Q: What does a collision-limit estimate on ωB97M(2)//PBE0-D3(BJ) give for the gas-phase reaction Ru(EtCp)Et(CO)2 → RuEt(CO)2 + EtCp (remark: not checked against measurements; far from the other functionals)?
A: The log10 of the upper limit to the high-pressure-limit rate constant (s⁻¹) at 200 °C is -24.5, the log10 of the upper limit to the high-pressure-limit rate constant (s⁻¹) at 300 °C is -16.5 and the log10 of the upper limit to the high-pressure-limit rate constant (s⁻¹) at 400 °C is -10.9.